MgCdSe2 (P3m1) by PBE+SOC => electron effective mass 0.13 electron masses